DFT results

PBEsol ΔSCF on r²SCAN+rVV10 geometries predicts that a surface Ru atom (bonded to 2 H and 9 Ru, and to N of the adsorbate; level with the adsorbate-free surface's top heavy atom; one of 3 alike) beside intact adsorbed NH on H-covered Ru(0001) (θ = 1 ML, fcc sites) (coverage 0.99 per nm²) (remark: at best metastable, as a reacted form is lower; a bond of the surface opens) has a core-level Ru 3d5/2 binding energy (from the Fermi level, calibrated to one measured line) of 279.99 eV and a core-level Ru 3d5/2 binding-energy shift (relative to the substrate's own line) of -0.01 eV.
RPBE ΔSCF on r²SCAN+rVV10 geometries gives a surface Ru atom (bonded to 6 Al and 4 Ru, and to N of the adsorbate; 0.1 Å above the adsorbate-free surface's top heavy atom; one of 2 alike) beside intact adsorbed benzotriazole on clean RuAl(110) surface (coverage 1.00 per nm²) (remark: its lab check passed, but had no case like this; its calibration, in a metal, may not carry over) a core-level Ru 3d5/2 binding energy (from the Fermi level, calibrated to one measured line) of 278.86 eV.